Relaxed structures from a DFT study of the reaction N-Ti(NMe2)3* + N2H4 → N-Ti(NMe2)2(NHNH2)* + HNMe2 (co-reactant's ligand exchange; following N-H* + Ti(NMe2)4 → N-Ti(NMe2)3* + HNMe2; the grafted Ti is bonded to one NH of the surface) on β-Si3N4(0001) with 6.0 NH2 and 6.0 NH per nm²

They can include metastable forms, forms that only their symmetry keeps from distorting, and reference structures, such as a clean host or a free molecule. Many lattices were held, and may come from another functional. Learned potentials proposed many of the starting structures, and made any amorphous part.

A slab (6 C, 66 H, 74 N, 45 Si and 1 Ti atoms), relaxed in r2SCAN+rVV10 with the first 60 atoms held:
192
Lattice="13.1581 0 0 -6.5791 11.3953 0 0 0 27.5" pbc="T T F"
H 10.907 0.976 6
H 6.859 1.361 6
H 1.971 1.461 6
H 4.328 4.775 6
H 0.28 5.159 6
H 8.55 5.26 6
H -2.251 8.573 6
H 6.859 8.958 6
H 1.971 9.058 6
H 4.546 1.866 6.36
H -0.657 2.727 6.36
H 9.269 3.005 6.359
H -2.033 5.664 6.36
H 5.922 6.525 6.36
H 2.689 6.803 6.359
H 4.546 9.463 6.36
H -0.657 10.323 6.36
H -3.89 10.602 6.359
N 8.772 0 7.197
Si 10.487 0.212 7.197
Si 7.731 1.379 7.197
Si 1.52 2.207 7.197
N -0.203 2.392 7.197
N 4.609 2.426 7.197
N 8.752 2.779 7.197
N 2.193 3.798 7.197
Si 3.908 4.011 7.197
Si 1.152 5.177 7.197
Si 8.099 6.006 7.197
N -1.97 6.225 7.197
N 6.376 6.191 7.197
N 2.173 6.577 7.197
N -4.386 7.597 7.197
Si -2.672 7.809 7.197
Si 7.731 8.975 7.197
Si 1.52 9.804 7.197
N -0.203 9.989 7.197
N 4.609 10.023 7.197
N -4.406 10.375 7.197
N 4.386 0 8.649
N 10.985 1.02 8.649
N 1.97 1.372 8.649
N 6.783 1.406 8.649
Si 5.059 1.591 8.649
Si -1.152 2.42 8.649
Si 9.251 3.586 8.649
N -2.193 3.799 8.649
N 4.406 4.818 8.649
N 0.203 5.205 8.649
N 8.549 5.171 8.649
Si -1.52 5.389 8.649
Si 5.427 6.218 8.649
Si 2.672 7.384 8.649
N 4.386 7.597 8.649
N -2.173 8.617 8.649
N 1.97 8.969 8.649
N 6.782 9.003 8.649
Si 5.059 9.188 8.649
Si -1.152 10.017 8.649
Si -3.908 11.183 8.649
Si 10.49 0.196 10.097
Si 7.74 1.387 10.099
Si 1.508 2.213 10.098
N -0.216 2.393 10.091
N 4.612 2.412 10.092
N 8.761 2.791 10.093
N 2.192 3.803 10.13
Si 3.913 3.999 10.1
Si 1.159 5.194 10.103
Si 8.086 6.008 10.101
N -1.959 6.21 10.096
N 6.36 6.191 10.095
N 2.18 6.595 10.097
N -4.383 7.598 10.134
Si -2.66 7.797 10.103
Si 7.736 8.984 10.1
Si 1.506 9.8 10.114
N -0.22 9.988 10.095
N 4.616 10.007 10.096
N -4.401 10.387 10.092
N 2.192 11.391 10.124
N 10.988 1.001 11.543
N 6.793 1.426 11.548
Si 5.076 1.586 11.549
Si -1.165 2.401 11.546
Si -3.913 11.202 11.544
N 4.383 -0.001 11.645
N 1.957 1.38 11.55
Si 9.248 3.602 11.552
N -2.19 3.795 11.647
N 4.413 4.796 11.554
N 0.219 5.221 11.562
N 8.533 5.175 11.552
Si -1.501 5.382 11.556
Si 5.413 6.205 11.555
Si 2.66 7.406 11.563
N -2.155 8.592 11.563
N 1.936 8.972 11.581
N 6.792 9.012 11.554
Si 5.069 9.183 11.562
Si -1.159 10.008 11.557
N 4.382 7.595 11.652
N -0.155 2.398 12.926
N 4.568 2.444 12.934
N 8.752 2.739 12.937
N -2.027 6.236 12.943
N 6.42 6.212 12.937
N 2.184 6.508 12.941
N 4.559 10.053 12.944
N -4.424 10.326 12.922
Si 10.468 0.233 13.007
Si 7.729 1.374 13.008
Si 1.54 2.202 13.015
Si 3.906 4.016 13.017
Si 1.153 5.147 13.025
Si 8.112 6.001 13.016
Si -2.687 7.813 13.022
Si 7.719 8.952 13.014
N -0.167 10.058 12.951
N 8.767 0.013 13.145
Si 1.539 9.812 13.073
N 2.201 3.785 13.184
N 8.769 7.592 13.177
H 4.175 1.809 13.628
H 9.514 2.669 13.616
H -0.552 2.997 13.644
H -2.522 5.609 13.583
H 2.956 6.444 13.608
H 6.077 6.886 13.623
H 4.143 9.433 13.642
H -0.446 10.84 13.551
H -3.727 10.405 13.653
H 1.789 8.005 14.339
H -1.403 9.267 14.308
N 10.875 1.145 14.415
N 6.738 1.294 14.421
N 2.074 1.365 14.436
N 4.351 4.913 14.418
N 8.692 5.178 14.42
N 6.731 8.888 14.422
N 0.213 5.162 14.467
H -0.707 5.581 14.459
N -2.17 8.617 14.461
N 1.997 8.995 14.507
H 1.653 0.465 14.625
H 11.861 1.267 14.602
H 6.093 2.052 14.593
H 8.395 4.223 14.568
H 5.329 5.12 14.562
H 6.055 9.623 14.573
H -2.873 8.997 15.078
H 10.409 0.722 15.216
H 0.323 4.437 15.159
H 7.247 1.037 15.26
H 2.092 1.938 15.27
H 3.893 4.635 15.275
H 8.659 5.72 15.274
H 7.19 8.616 15.28
H 0.52 6.842 15.72
H -0.536 8.063 15.658
H -0.733 10.502 15.842
H 2.596 6.446 16.004
N 0.223 7.678 16.232
H 5.322 10.974 16.349
H 4.805 9.272 16.387
Ti 1.919 9.262 16.478
C 4.685 10.242 16.876
C -0.735 10.588 16.931
N 3.291 10.639 16.884
H 3.926 6.173 17.128
C 2.886 6.533 17.054
H 5.596 0.241 17.167
H 10.382 1.285 17.18
H -1.563 9.966 17.324
H -1.31 7.039 17.381
H 8.693 0.857 17.527
N -0.311 7.207 17.49
N 2.79 7.9 17.512
N 0.541 10.207 17.484
C 9.723 0.499 17.587
H 2.247 5.856 17.643
H 5.093 10.156 17.899
H -0.208 7.987 18.134
H 9.991 0.408 18.657
C 3.349 8.05 18.834
H 4.382 7.667 18.879
C 0.592 10.473 18.904
H 7.007 0.145 19.128
H 3.371 9.101 19.129
H 1.559 10.189 19.321
H -0.189 9.916 19.453
H 2.766 7.493 19.585

A slab (6 C, 66 H, 74 N, 45 Si and 1 Ti atoms), relaxed in r2SCAN+rVV10 with the first 60 atoms held:
192
Lattice="13.1581 0 0 -6.5791 11.3953 0 0 0 27.5" pbc="T T F"
H 10.907 0.976 6
H 6.859 1.361 6
H 1.971 1.461 6
H 4.328 4.775 6
H 0.28 5.159 6
H 8.55 5.26 6
H -2.251 8.573 6
H 6.859 8.958 6
H 1.971 9.058 6
H 4.546 1.866 6.36
H -0.657 2.727 6.36
H 9.268 3.005 6.359
H -2.033 5.664 6.36
H 5.922 6.525 6.36
H 2.69 6.803 6.359
H 4.546 9.463 6.36
H -0.657 10.323 6.36
H -3.89 10.602 6.359
N 8.772 0 7.197
Si 10.487 0.212 7.197
Si 7.731 1.378 7.197
Si 1.52 2.207 7.197
N -0.203 2.392 7.197
N 4.609 2.426 7.197
N 8.752 2.779 7.197
N 2.193 3.798 7.197
Si 3.908 4.011 7.197
Si 1.152 5.177 7.197
Si 8.099 6.006 7.197
N -1.97 6.225 7.197
N 6.376 6.19 7.197
N 2.173 6.577 7.197
N -4.386 7.597 7.197
Si -2.672 7.809 7.197
Si 7.731 8.975 7.197
Si 1.52 9.804 7.197
N -0.203 9.989 7.197
N 4.609 10.023 7.197
N -4.406 10.375 7.197
N 4.386 0 8.649
N 10.985 1.02 8.649
N 1.97 1.372 8.649
N 6.782 1.406 8.649
Si 5.059 1.591 8.649
Si -1.152 2.42 8.649
Si 9.251 3.586 8.649
N -2.193 3.798 8.649
N 4.406 4.818 8.649
N 0.203 5.205 8.649
N 8.549 5.171 8.649
Si -1.52 5.39 8.649
Si 5.427 6.218 8.649
Si 2.672 7.384 8.649
N 4.386 7.597 8.649
N -2.173 8.617 8.649
N 1.97 8.969 8.649
N 6.782 9.003 8.649
Si 5.059 9.188 8.649
Si -1.152 10.017 8.649
Si -3.908 11.183 8.649
Si 10.488 0.196 10.096
Si 7.739 1.388 10.099
Si 1.509 2.212 10.098
N -0.215 2.393 10.091
N 4.612 2.412 10.092
N 8.761 2.791 10.092
N 2.192 3.802 10.132
Si 3.913 3.999 10.1
Si 1.159 5.194 10.104
Si 8.085 6.008 10.101
N -1.959 6.21 10.095
N 6.359 6.191 10.095
N 2.179 6.596 10.099
N -4.383 7.598 10.134
Si -2.66 7.797 10.104
Si 7.736 8.985 10.101
Si 1.505 9.8 10.114
N -0.22 9.988 10.095
N 4.615 10.007 10.096
N -4.401 10.388 10.093
N 2.191 11.392 10.124
N 10.986 1.002 11.541
N 6.794 1.428 11.55
Si -1.166 2.401 11.542
Si -3.913 11.201 11.547
N 4.383 -0.001 11.646
N 1.957 1.38 11.551
Si 5.077 1.587 11.55
Si 9.247 3.603 11.552
N -2.19 3.794 11.645
N 4.411 4.797 11.555
N 0.219 5.22 11.563
N 8.533 5.176 11.552
Si -1.501 5.38 11.555
Si 5.412 6.206 11.556
Si 2.659 7.408 11.564
N -2.154 8.591 11.563
N 1.938 8.975 11.581
N 6.792 9.013 11.554
Si 5.069 9.184 11.562
Si -1.159 10.007 11.558
N 4.381 7.596 11.653
N -0.154 2.393 12.921
N 4.567 2.446 12.934
N 8.753 2.741 12.936
N -2.031 6.231 12.941
N 6.418 6.211 12.937
N 2.179 6.515 12.944
N -0.164 10.06 12.948
N 4.558 10.054 12.943
N -4.42 10.325 12.926
Si 10.469 0.234 13.005
Si 7.729 1.378 13.01
Si 1.541 2.202 13.016
Si 3.905 4.018 13.017
Si 1.155 5.15 13.028
Si 8.111 6.001 13.016
Si -2.685 7.811 13.023
Si 7.721 8.951 13.014
N 8.769 0.018 13.147
Si 1.54 9.817 13.072
N 2.199 3.787 13.184
N 8.77 7.591 13.177
H 4.174 1.811 13.628
H 9.51 2.683 13.62
H -2.529 5.604 13.579
H 2.947 6.457 13.616
H 6.078 6.886 13.623
H 4.143 9.434 13.641
H -3.696 10.361 13.637
H -0.451 10.836 13.552
H -0.59 2.923 13.667
H -1.385 9.249 14.341
N 10.89 1.142 14.415
N 6.74 1.301 14.423
N 2.076 1.369 14.436
N 4.346 4.914 14.421
N 8.687 5.179 14.422
H -0.687 5.627 14.415
H 1.768 8.016 14.358
N 6.728 8.883 14.42
N 0.231 5.199 14.492
N -2.169 8.617 14.451
N 1.993 9.004 14.512
H 1.694 0.45 14.614
H 11.881 1.21 14.61
H 6.093 2.058 14.595
H 8.381 4.228 14.577
H 5.325 5.117 14.567
H 6.054 9.621 14.566
H 0.203 4.361 15.056
H -2.842 8.929 15.134
H 10.409 0.722 15.209
H 7.237 1.031 15.264
H 2.097 1.931 15.277
H 3.89 4.623 15.276
H 8.666 5.726 15.273
H 7.193 8.625 15.28
H 0.532 6.852 15.758
H -0.558 8.046 15.783
H -0.742 10.548 15.76
H 2.569 6.458 16.081
N 0.249 7.68 16.296
H 5.349 10.952 16.31
H 4.819 9.258 16.41
Ti 1.923 9.303 16.475
C 4.71 10.245 16.868
C -0.76 10.574 16.851
N 3.321 10.655 16.875
H 4.065 6.368 17.009
H 5.475 0.187 17.137
C 2.988 6.596 17.08
H 10.416 1.3 17.169
H -1.51 9.851 17.215
N 0.546 10.291 17.394
H 8.732 0.867 17.54
C 9.763 0.512 17.584
H -0.57 6.325 17.554
N -0.241 7.288 17.597
N 2.773 7.938 17.572
H 2.542 5.831 17.743
H 5.128 10.193 17.889
H 0.578 7.303 18.202
H 10.048 0.417 18.649
H 4.511 7.861 18.779
C 3.442 8.129 18.838
C 0.559 10.456 18.83
H 6.874 0.092 19.119
H 3.377 9.169 19.161
H 1.549 10.242 19.24
H -0.166 9.782 19.313
H 3.001 7.498 19.629

A slab (6 C, 62 H, 72 N, 45 Si and 1 Ti atoms), relaxed in r2SCAN+rVV10 with the first 60 atoms held:
186
Lattice="13.1581 0 0 -6.5791 11.3953 0 0 0 27.5" pbc="T T F"
H 10.907 0.976 6
H 6.859 1.361 6
H 1.971 1.461 6
H 4.328 4.775 6
H 0.28 5.159 6
H 8.55 5.26 6
H -2.251 8.573 6
H 6.859 8.958 6
H 1.971 9.058 6
H 4.546 1.866 6.36
H -0.657 2.727 6.36
H 9.268 3.005 6.359
H -2.033 5.664 6.36
H 5.922 6.525 6.36
H 2.69 6.803 6.359
H 4.546 9.463 6.36
H -0.657 10.323 6.36
H -3.89 10.602 6.359
N 8.772 0 7.197
Si 10.487 0.212 7.197
Si 7.731 1.378 7.197
Si 1.52 2.207 7.197
N -0.203 2.392 7.197
N 4.609 2.426 7.197
N 8.752 2.779 7.197
N 2.193 3.798 7.197
Si 3.908 4.011 7.197
Si 1.152 5.177 7.197
Si 8.099 6.006 7.197
N -1.97 6.225 7.197
N 6.376 6.19 7.197
N 2.173 6.577 7.197
N -4.386 7.597 7.197
Si -2.672 7.809 7.197
Si 7.731 8.975 7.197
Si 1.52 9.804 7.197
N -0.203 9.989 7.197
N 4.609 10.023 7.197
N -4.406 10.375 7.197
N 4.386 0 8.649
N 10.985 1.02 8.649
N 1.97 1.372 8.649
N 6.782 1.406 8.649
Si 5.059 1.591 8.649
Si -1.152 2.42 8.649
Si 9.251 3.586 8.649
N -2.193 3.798 8.649
N 4.406 4.818 8.649
N 0.203 5.205 8.649
N 8.549 5.171 8.649
Si -1.52 5.39 8.649
Si 5.427 6.218 8.649
Si 2.672 7.384 8.649
N 4.386 7.597 8.649
N -2.173 8.617 8.649
N 1.97 8.969 8.649
N 6.782 9.003 8.649
Si 5.059 9.188 8.649
Si -1.152 10.017 8.649
Si -3.908 11.183 8.649
Si 10.491 0.199 10.099
Si 7.739 1.389 10.101
Si 1.506 2.208 10.101
N -0.218 2.391 10.092
N 4.616 2.414 10.093
N 8.761 2.791 10.092
N 2.193 3.799 10.131
Si 3.913 3.999 10.101
Si 1.16 5.191 10.1
Si 8.084 6.007 10.101
N -1.962 6.211 10.093
N 6.359 6.191 10.096
N 2.182 6.594 10.1
N -4.387 7.598 10.131
Si -2.664 7.797 10.101
Si 7.737 8.988 10.1
Si 1.506 9.801 10.111
N -0.218 9.987 10.094
N 4.615 10.007 10.096
N -4.4 10.389 10.093
N 2.192 11.393 10.131
N 10.991 1 11.549
N 4.386 0.001 11.64
N 1.952 1.375 11.554
N 6.793 1.426 11.552
Si 5.075 1.587 11.553
Si -1.162 2.404 11.552
Si 9.249 3.602 11.552
N -2.19 3.796 11.641
N 4.409 4.801 11.557
N 0.217 5.22 11.552
N 8.532 5.174 11.553
Si -1.503 5.382 11.552
Si 5.415 6.207 11.558
Si 2.66 7.403 11.567
N -2.165 8.598 11.554
N 1.943 8.974 11.578
N 6.792 9.018 11.554
Si 5.071 9.184 11.559
Si -1.163 10.006 11.553
Si -3.91 11.199 11.552
N 4.382 7.597 11.658
N -0.159 2.414 12.934
N 4.56 2.447 12.936
N 8.759 2.731 12.933
N -2.018 6.244 12.933
N 6.423 6.221 12.937
N -0.167 10.034 12.937
N 4.554 10.053 12.943
N -4.396 10.318 12.933
Si 10.468 0.237 13.013
Si 7.725 1.374 13.013
Si 1.535 2.203 13.017
Si 3.898 4.018 13.016
Si 1.139 5.15 13.017
Si 8.118 6.004 13.016
N 2.174 6.517 12.956
Si -2.677 7.817 13.013
Si 7.734 8.955 13.006
Si 1.526 9.817 13.055
N 8.767 0.009 13.171
N 2.193 3.793 13.183
N -4.382 7.592 13.174
H 4.143 1.813 13.619
H 9.521 2.666 13.611
H -0.495 3.103 13.61
H -2.451 5.611 13.608
H 2.954 6.426 13.613
H 6.09 6.905 13.618
H 4.155 9.421 13.636
H -3.634 10.267 13.612
H -0.516 10.717 13.609
H 1.793 7.982 14.338
N 10.884 1.155 14.413
N 6.733 1.323 14.426
N 2.095 1.37 14.425
N 4.346 4.924 14.42
N 0.112 5.047 14.401
N 8.682 5.174 14.423
N -2.232 8.71 14.422
N 6.729 8.899 14.411
H 5.329 5.14 14.528
H -0.57 5.779 14.543
N 1.95 8.984 14.506
H 6.08 9.67 14.504
H 1.785 0.415 14.551
H 11.863 1.367 14.555
H 6.07 2.076 14.554
H 8.388 4.215 14.55
H -1.246 8.899 14.552
H 10.456 0.761 15.244
H 7.252 1.138 15.276
H 2.016 1.902 15.282
H 3.952 4.568 15.282
H 0.581 4.794 15.259
H 8.609 5.705 15.281
H -2.656 8.378 15.278
H 7.244 8.754 15.271
H -0.614 10.641 15.769
H 1.091 6.868 16.205
H 4.944 9.28 16.314
H 5.432 10.986 16.281
Ti 2.17 9.288 16.407
H 2.397 5.726 16.525
C 4.846 10.237 16.838
C -0.63 10.481 16.847
C 1.838 6.574 16.954
N 3.451 10.609 16.96
H -1.51 9.863 17.092
H 5.79 0.068 17.324
H 10.376 1.271 17.345
N 2.706 7.681 17.281
N 0.591 9.872 17.315
C 9.843 0.401 17.764
H 8.782 0.651 17.825
H 1.29 6.21 17.839
H 5.32 10.124 17.828
H 4.304 6.557 18.078
C 3.621 7.379 18.348
H 4.225 8.254 18.598
H 10.225 0.26 18.789
C 0.557 9.678 18.752
H -0.265 9.009 19.051
H 1.494 9.246 19.113
H 3.086 7.065 19.26
H 0.403 10.636 19.276

A slab (4 C, 59 H, 73 N, 45 Si and 1 Ti atoms), relaxed in r2SCAN+rVV10 with the first 60 atoms held:
182
Lattice="13.1581 0 0 -6.5791 11.3953 0 0 0 27.5" pbc="T T F"
H 10.907 0.976 6
H 6.859 1.361 6
H 1.971 1.461 6
H 4.328 4.775 6
H 0.28 5.159 6
H 8.55 5.26 6
H -2.251 8.573 6
H 6.859 8.958 6
H 1.971 9.058 6
H 4.546 1.866 6.36
H -0.657 2.727 6.36
H 9.269 3.005 6.359
H -2.033 5.664 6.36
H 5.922 6.525 6.36
H 2.689 6.803 6.359
H 4.546 9.463 6.36
H -0.657 10.323 6.36
H -3.89 10.602 6.359
N 8.772 0 7.197
Si 10.487 0.212 7.197
Si 7.731 1.379 7.197
Si 1.52 2.207 7.197
N -0.203 2.392 7.197
N 4.609 2.426 7.197
N 8.752 2.779 7.197
N 2.193 3.798 7.197
Si 3.908 4.011 7.197
Si 1.152 5.177 7.197
Si 8.099 6.006 7.197
N -1.97 6.225 7.197
N 6.376 6.191 7.197
N 2.173 6.577 7.197
N -4.386 7.597 7.197
Si -2.672 7.809 7.197
Si 7.731 8.975 7.197
Si 1.52 9.804 7.197
N -0.203 9.989 7.197
N 4.609 10.023 7.197
N -4.406 10.375 7.197
N 4.386 0 8.649
N 10.985 1.02 8.649
N 1.97 1.372 8.649
N 6.783 1.406 8.649
Si 5.059 1.591 8.649
Si -1.152 2.42 8.649
Si 9.251 3.586 8.649
N -2.193 3.799 8.649
N 4.406 4.818 8.649
N 0.203 5.205 8.649
N 8.549 5.171 8.649
Si -1.52 5.389 8.649
Si 5.427 6.218 8.649
Si 2.672 7.384 8.649
N 4.386 7.597 8.649
N -2.173 8.617 8.649
N 1.97 8.969 8.649
N 6.782 9.003 8.649
Si 5.059 9.188 8.649
Si -1.152 10.017 8.649
Si -3.908 11.183 8.649
N 8.774 -0.001 10.132
Si 10.495 0.2 10.103
Si 7.74 1.389 10.1
Si 1.506 2.208 10.101
N -0.218 2.394 10.091
N 4.616 2.412 10.092
N 8.763 2.791 10.095
N 2.193 3.799 10.134
Si 3.915 3.997 10.1
Si 1.16 5.192 10.101
Si 8.085 6.006 10.101
N -1.961 6.212 10.093
N 6.361 6.188 10.093
N 2.182 6.592 10.096
N 8.771 7.596 10.131
Si -2.666 7.797 10.1
Si 7.736 8.987 10.102
Si 1.506 9.802 10.11
N -0.218 9.989 10.091
N 4.617 10.009 10.095
N -4.403 10.39 10.093
Si -1.168 10.007 11.547
N 4.38 -0.001 11.634
N 11.002 0.999 11.561
N 1.943 1.375 11.557
N 6.797 1.426 11.553
Si 5.077 1.581 11.55
Si -1.161 2.413 11.55
Si 9.248 3.602 11.556
N -2.191 3.802 11.644
N 4.418 4.795 11.555
N 0.221 5.229 11.559
N 8.53 5.173 11.556
Si -1.501 5.39 11.555
Si 5.417 6.204 11.552
Si 2.665 7.406 11.558
N 4.385 7.59 11.639
N -2.171 8.6 11.551
N 1.939 8.971 11.572
N 6.793 9.019 11.557
Si 5.072 9.175 11.553
Si -3.916 11.198 11.554
N 4.553 2.435 12.931
N -0.153 2.465 12.931
N 8.762 2.718 12.937
N 6.422 6.226 12.934
N -2.02 6.251 12.935
N 2.2 6.517 12.947
N -0.172 10.038 12.924
N 4.537 10.02 12.935
N -4.405 10.322 12.938
Si 10.48 0.211 13.018
Si 7.727 1.357 13.015
Si 1.539 2.214 13.017
Si 3.907 4.012 13.012
Si 1.155 5.164 13.019
Si 8.116 6.011 13.016
Si -2.683 7.825 13.014
Si 7.72 8.962 13.021
Si 1.517 9.807 13.054
N 8.774 -0.001 13.169
N 2.202 3.8 13.186
N -4.387 7.599 13.182
H 4.133 1.801 13.612
H 9.496 2.701 13.644
H -0.457 3.2 13.576
H -2.438 5.618 13.618
H 2.974 6.443 13.61
H 6.088 6.917 13.609
H 4.138 9.385 13.625
H -3.644 10.274 13.618
H -0.533 10.695 13.614
H 11.919 1.494 14.276
N 11.016 1.05 14.437
N 6.725 1.301 14.416
N 2.084 1.372 14.424
N 4.391 4.891 14.422
N 0.142 5.094 14.418
N 8.669 5.174 14.424
H 1.781 7.977 14.355
N -2.232 8.723 14.419
N 6.717 8.883 14.426
H 1.766 0.418 14.535
H 5.377 5.115 14.478
H -0.523 5.846 14.544
N 1.915 8.983 14.502
H 6.048 2.033 14.577
H 8.342 4.226 14.559
H -1.245 8.897 14.557
H 6.035 9.614 14.578
H 11.134 0.396 15.216
H 7.135 0.941 15.264
H 1.973 1.897 15.283
H 4.072 4.459 15.282
H 0.638 4.893 15.277
H 8.607 5.712 15.279
H -2.669 8.401 15.273
H 7.203 8.648 15.282
H 9.333 0.748 15.691
H 2.92 5.997 16.147
H -0.432 10.442 16.163
N 9.087 0.087 16.433
Ti 2.267 9.35 16.379
H 1.483 6.898 16.662
H 5.184 7.008 16.651
N 3.645 10.687 16.818
C 2.528 6.671 16.921
N 3.306 7.891 17.013
H -1.346 9.292 17.147
H 8.621 0.549 17.208
C -0.505 10.005 17.164
C 4.677 7.663 17.379
H 5.218 8.612 17.409
N 0.732 9.364 17.55
H 4.018 10.982 17.717
H 2.509 6.131 17.883
H -0.786 10.811 17.865
H 4.759 7.181 18.368
H -0.149 7.971 18.878
C 0.635 8.749 18.853
H 1.585 8.286 19.129
H 0.374 9.485 19.632

A slab (4 C, 59 H, 73 N, 45 Si and 1 Ti atoms), relaxed in r2SCAN+rVV10 with the first 60 atoms held:
182
Lattice="13.1581 0 0 -6.5791 11.3953 0 0 0 27.5" pbc="T T F"
H 10.907 0.976 6
H 6.859 1.361 6
H 1.971 1.461 6
H 4.328 4.775 6
H 0.28 5.159 6
H 8.55 5.26 6
H -2.251 8.573 6
H 6.859 8.958 6
H 1.971 9.058 6
H 4.546 1.866 6.36
H -0.657 2.727 6.36
H 9.269 3.005 6.359
H -2.033 5.664 6.36
H 5.922 6.525 6.36
H 2.689 6.803 6.359
H 4.546 9.463 6.36
H -0.657 10.323 6.36
H -3.89 10.602 6.359
N 8.772 0 7.197
Si 10.487 0.212 7.197
Si 7.731 1.379 7.197
Si 1.52 2.207 7.197
N -0.203 2.392 7.197
N 4.609 2.426 7.197
N 8.752 2.779 7.197
N 2.193 3.798 7.197
Si 3.908 4.011 7.197
Si 1.152 5.177 7.197
Si 8.099 6.006 7.197
N -1.97 6.225 7.197
N 6.376 6.191 7.197
N 2.173 6.577 7.197
N -4.386 7.597 7.197
Si -2.672 7.809 7.197
Si 7.731 8.975 7.197
Si 1.52 9.804 7.197
N -0.203 9.989 7.197
N 4.609 10.023 7.197
N -4.406 10.375 7.197
N 4.386 0 8.649
N 10.985 1.02 8.649
N 1.97 1.372 8.649
N 6.783 1.406 8.649
Si 5.059 1.591 8.649
Si -1.152 2.42 8.649
Si 9.251 3.586 8.649
N -2.193 3.799 8.649
N 4.406 4.818 8.649
N 0.203 5.205 8.649
N 8.549 5.171 8.649
Si -1.52 5.389 8.649
Si 5.427 6.218 8.649
Si 2.672 7.384 8.649
N 4.386 7.597 8.649
N -2.173 8.617 8.649
N 1.97 8.969 8.649
N 6.782 9.003 8.649
Si 5.059 9.188 8.649
Si -1.152 10.017 8.649
Si -3.908 11.183 8.649
Si 10.494 0.199 10.102
Si 7.739 1.385 10.1
Si 1.504 2.208 10.102
N -0.221 2.392 10.096
N 4.618 2.413 10.095
N 8.761 2.79 10.093
N 2.193 3.798 10.13
Si 3.914 3.997 10.101
Si 1.161 5.189 10.099
Si 8.086 6.01 10.099
N -1.962 6.211 10.095
N 6.361 6.19 10.094
N 2.182 6.591 10.094
N -4.385 7.599 10.131
Si -2.664 7.798 10.101
Si 7.739 8.988 10.1
Si 1.506 9.801 10.108
N -0.219 9.99 10.092
N 4.62 10.009 10.095
N -4.4 10.39 10.093
N 2.196 11.392 10.126
Si 9.244 3.605 11.548
N 4.384 0.006 11.638
N 10.996 0.995 11.56
N 1.946 1.374 11.556
N 6.799 1.417 11.551
Si 5.083 1.59 11.557
Si -1.164 2.405 11.559
N 4.414 4.797 11.556
N 0.216 5.217 11.553
N 8.536 5.181 11.553
Si -1.504 5.385 11.555
Si 5.414 6.203 11.554
Si 2.663 7.404 11.556
N 4.385 7.594 11.646
N -2.167 8.601 11.554
N 1.94 8.97 11.567
N 6.797 9.013 11.556
Si 5.076 9.178 11.552
Si -1.166 10.012 11.55
Si -3.91 11.201 11.552
N 10.963 3.797 11.653
N -0.158 2.432 12.947
N 4.585 2.455 12.944
N 8.728 2.734 12.925
N 6.423 6.221 12.934
N -2.017 6.25 12.937
N 2.194 6.506 12.936
N -0.172 10.038 12.93
N 4.563 10.039 12.936
N -4.396 10.319 12.932
Si 10.464 0.21 13.017
Si 7.718 1.355 13.023
Si 1.541 2.205 13.021
Si 3.906 4.019 13.021
Si 1.152 5.153 13.01
Si 8.116 6.008 13.016
Si -2.676 7.826 13.018
Si 7.734 8.959 13.01
Si 1.517 9.802 13.049
N 2.2 3.792 13.176
N -4.381 7.594 13.185
N 2.19 11.392 13.157
H 4.192 1.822 13.641
H -0.457 3.168 13.592
H -2.421 5.616 13.626
H 2.972 6.42 13.595
H 6.071 6.879 13.629
H 4.171 9.401 13.629
H -3.636 10.272 13.613
H -0.514 10.715 13.613
H 9.391 2.856 13.681
H 1.842 7.939 14.31
N 2.104 1.372 14.425
H 11.878 1.45 14.43
N 4.332 4.937 14.422
N 0.141 5.074 14.411
N 8.652 5.169 14.437
N -2.23 8.732 14.419
N 6.736 8.94 14.435
N 11.003 0.939 14.495
N 6.781 1.263 14.452
H -0.507 5.841 14.535
N 1.938 8.948 14.467
H -1.251 8.968 14.517
H 6.154 9.766 14.52
H 1.796 0.418 14.556
H 8.217 4.275 14.621
H 5.311 5.13 14.584
H 6.119 1.972 14.721
H 10.32 1.453 15.037
H 7.211 0.764 15.225
H 2.033 1.906 15.282
H 3.859 4.672 15.276
H 0.666 4.918 15.264
H 8.629 5.746 15.269
H -2.626 8.402 15.29
H 7.285 8.813 15.28
H 4.928 8.512 15.825
H 4.508 10.818 15.815
H -0.187 7.664 16.197
Ti 2.367 9.236 16.319
N 4.255 8.825 16.524
N 4.214 10.246 16.623
H -0.398 9.809 16.657
H 5.983 0.147 16.908
N 1.415 10.854 16.93
H 0.191 6.189 17.097
C 0.255 7.289 17.125
H 7.876 1.547 17.25
C 0.002 10.665 17.208
H 9.507 0.862 17.322
N 1.627 7.723 17.265
H 4.597 10.6 17.492
C 8.462 0.665 17.569
H -0.38 7.619 17.966
H 2.285 5.938 18.177
H -0.194 10.493 18.281
C 2.284 7.028 18.351
H 3.319 7.359 18.441
H 8.376 0.622 18.67
H 1.775 7.195 19.315
